DFT results

According to vdW-DF3-opt1, scandium digermanide [Cmcm] (remark: doubtful) has a N(E) within ~0.4 eV of E_F of 0.414 states/eV per atom. At the PET-OMAD-S (machine-learned potential) level, a neutral hydrogen interstitial (H_i) in WLi2F6 [P-31m] (27-atom cell, from the pure elements) shows a formation energy E_f of 2.1 eV. At the EAM (force field) level, the (100) surface of TiAg4 [I4/m] (9.6 Å film) shows an E_surf of 1.2 J m⁻². According to HSE, ZnCsBr3 [C2/m] has a computed band gap E_g of 5.1 eV. At the r²SCAN level, InHgTlBr3Cl3 [P1] (remark: doubtful: two programs disagree under PBEsol) shows a mean nearest-neighbor separation of 2.607 Å, a lattice parameter along the a axis of 6.711 Å, a unit-cell parameter c of 7.252 Å and an avg. distance from Cl to its 2 NNs of 2.715 Å. According to LDA, the (100) surface of Fe2NiGa [I4/mmm] (5.2 Å film) has a net magnetic moment μ of 1.3 μ_B/atom. According to EAM (force field), NiPt2Ta(100) [Pmmn] (11.0 Å film) has an E_surf of 2.1 J m⁻². According to SG4, La8SiSb5Bi2 [I-42d] (far pair) has a N(E) within ~0.4 eV of E_F of 0.514 states/eV per atom.